Ca2NiSn2 (C2/m, monoclinic), neutral Ni on the Sn site (9-fold site), 30-atom supercell, elemental reference states / MS0 (remark: doubtful: it includes the strain energy of another functional's geometry) / formation energy: 1.8 eV